a (111) superlattice of perovskite SrZrO3 and BaZrO3, 2 and 2 cation planes in turn, stress-free, space group P-1, pseudocubic axes a ≤ b ≤ c
functional: DFT-LDA
remark: the same calculation in r2SCAN+rVV10 missed its lab check
soft-mode frequency along the a axis: 122 cm-1
soft-mode wavenumber along b: 117 cm-1
soft-mode frequency along the c axis: 117 cm-1
soft-mode share of the a-axis lattice permittivity: 0.13
relative weight of the soft mode in the phonon part of the permittivity (E ∥ b): 0.21
relative weight of the soft mode in the phonon part of the permittivity (E ∥ c): 0.20

amorphous InGaZnO4 with 6.9 OH per nm², band of the symmetric Mo-O stretch of O bonded to Mo (one mode per cell) at the reacting site after the step O-H* + MoO2Cl2 → O-MoO2Cl* + HCl, 1.2 nm² cell
functional: DFT (PBEsol)
remark: one small patch, and a learned potential made the glass; the product may have lower forms
avg. bond length (stretching bonds): 1.700 Å

BN (F-43m), O on N's site next to interstitial H, charge +1, spin 1/2, about C3v symmetry, nucleus: B with 4 N at 1.55 to 1.59 Å, 2.68 Å from the atom with the most spin, mean of 6 alike
functional: HSE06 hybrid DFT
remark: this charge is never the stable one; in a test radical the isotropic part was over 25% off the all-electron value
isotropic ¹¹B hyperfine coupling constant: 2.54 MHz
A<sub>dip</sub>(¹¹B) (A∥ = A<sub>iso</sub> + 2A_dip): 1.08 MHz

alpha-quartz silicon(IV) oxide (P3<sub>2</sub>21, no. 154), hafnium substitutional on silicon neighboring a zirconium substitutional on silicon (Hf<sub>Si</sub>–Zr<sub>Si</sub>), charge +1, spin 1/2, about C1 symmetry, nucleus: Zr with 6 O at 1.90 to 2.82 Å, part of the defect, 2.19 Å from the atom with the most spin
functional: HSE06 hybrid DFT
remark: the isotropic part is numerically unsure by about 3 MHz; the isotropic part lacks core polarization
⁹¹Zr Fermi contact term A<sub>iso</sub>: 18.3 MHz

a-Nb<sub>2</sub>O<sub>5</sub>, reaction Nb-O + H2 → Nb-H + H-O of one molecule with one Nb-O bond, at one 1.88 Å bond picked for a low transition state and for a low product, with the attacked Nb bonded to 5 O, and the leaving O to 2 Nb at an angle of 99° to the bond
functional: rev-vdW-DF2 on r²SCAN+rVV10 geometries
remark: barely checked against measurements; a learned potential made the glass; probably about 0.2 eV too low, to judge by coupled cluster on molecules; the search is unsure in glasses with a metal; reducing the cations instead may be far more favourable; the attacked bond doesn't fully break
ΔE‡ (relative to the separated gas molecule and glass): 1.06 eV
activation barrier ΔE‡ referenced to the molecule's most stable precursor state at the bond: 0.48 eV

amorphous Ga-Zn mixed oxide with a molar Ga-to-Zn ratio of 5:1, Zn atom (bonded to 5 O at 2.01 to 2.38 Å), defect-free, quenched sample 6
functional: LAK on r²SCAN geometries
remark: such values missed their lab check; a learned potential made the glass
C_Q(⁶⁷Zn): 18.9 MHz

elemental silicon, substitutional technetium atom (Tc<sub>Si</sub>), net spin 1 μB at charge 0 and 0 μB at charge -1
functional: r2SCAN meta-GGA
remark: this method missed its lab check
acceptor level (0/-) above E<sub>v</sub>: 0.20 eV
acceptor level (0/-) below E<sub>c</sub>: 0.58 eV
lab value: Si (Fd-3m): defect level below the conduction band = 0.07 eV (for Tc, acceptor)

baddeleyite-type hafnium(IV) oxide, calcium substitutional on hafnium neighboring a fluorine substitutional on oxygen (Ca<sub>Hf</sub>–F<sub>O</sub>), charge 0, spin 1/2, on the O site with 3 Hf at a mean 2.08 Å, about C1 symmetry, nucleus: Hf with 7 O at 2.02 to 2.34 Å, 2.04 Å from the atom with the most spin
functional: DD-PBE0 on HSE06 geometries
remark: this charge is never the stable one; the isotropic part lacks core polarization
isotropic hyperfine coupling constant of ¹⁷⁷Hf: -25.8 MHz
¹⁷⁷Hf anisotropic hyperfine parameter b (A∥ = a + 2b): -1.06 MHz

gaseous Sb(SH), name: (sulfanyl)antimony
functional: binary-encounter-Bethe (BEB) theory on G0W0 levels//ωB97X-D3(BJ)
remark: not checked against measurements
ionization rate constant K<sub>iz</sub> for Maxwellian electrons at T<sub>e</sub> = 2 eV: 8e-16 m³/s
ionization rate constant K<sub>iz</sub> for Maxwellian electrons at T<sub>e</sub> = 3 eV: 4.8e-15 m³/s
ionization rate constant K<sub>iz</sub> for Maxwellian electrons at T<sub>e</sub> = 5 eV: 2.4e-14 m³/s
ionization rate constant K<sub>iz</sub> for Maxwellian electrons at T<sub>e</sub> = 10 eV: 9.4e-14 m³/s

hydrolysis of the Si–Si bond in the SiGe cluster model Si(OH)<sub>3</sub>-Si(SiH<sub>3</sub>)(GeH<sub>3</sub>)<sub>2</sub> in aqueous solution, 3 further explicit waters, in pure water, associative path
functional: ωB97M-V/C-PCM//B3LYP-D4
remark: this method missed its lab check
Gibbs free energy of association of the separated reactants into the reactant complex at 25 °C: 17.1 kJ/mol
Gibbs energy of activation Δ‡G for TS1 measured from the isolated reactants (formation of the Si-O bond, 25 °C): 57.3 kJ/mol
relative Gibbs energy of intermediate 1 (adduct, 25 °C, separated reactants = 0): 62.8 kJ/mol
free energy of the second transition state (Si–Si bond breaking with hydrogen transfer) with respect to the isolated reactants at 25 °C: 86.4 kJ/mol
G<sub>rel</sub> of intermediate 2 after bond scission and attachment of a new group to the center (25 °C, reference: separated reactants): 55.5 kJ/mol
relative free energy of the product complex (PC) at 25 °C, with the sum of the isolated reactants set to zero: -72.5 kJ/mol

Si<sub>3</sub>N<sub>4</sub>(10-10) (β phase, NH<sub>2</sub>: 4.5 nm⁻², NH: 4.5 nm⁻²), C atom (in C5H7O2, which has no bond to the surface; bonded to O and 2 C; one of 2 alike) of reacted acetylacetone (enol) (split into C5H7O2 (with no bond to the surface) and H (on N)), coverage 0.76 per nm²
functional: r²SCAN ΔSCF on r²SCAN+rVV10 geometries
remark: not checked against measurements; other products may be lower
C 1s binding energy shift referenced to the C bonded to O and 2 C in gas-phase Hacac, C-O bond length 1.25 Å, C-C bond lengths 1.43 to 1.50 Å: -2.07 eV
initial-state part of the C 1s shift (relative to C bonded to O and 2 C in gaseous Hacac, C-O 1.25 Å, C-C 1.43 to 1.50 Å): -0.92 eV
final-state (screening) part of the C 1s shift (relative to C bonded to O and 2 C in gaseous Hacac, C-O 1.25 Å, C-C 1.43 to 1.50 Å): -1.15 eV

(001) surface of monoclinic ZrO<sub>2</sub>, hydroxylated with 7.5 bridging OH per nm², reaction O-Ta(NMe2)4* + H2O → O-Ta(NMe2)3(OH)* + HNMe2 (co-reactant's ligand exchange; following O-H* + Ta(NMe2)5 → O-Ta(NMe2)4* + HNMe2; the grafted Ta is bonded to two O of the surface), 1.07 nm² cell
functional: HSE06-D3(BJ)//r²SCAN+rVV10
remark: r2SCAN+rVV10 missed its lab check on barriers; a higher saddle may lie on the way; the barrier may be largely the molecule's release from another site; the saddle covers only a later part of the step
activation energy from the adsorbed state: 0.97 eV
energy of the transition state with respect to the infinitely separated reactants: 0.34 eV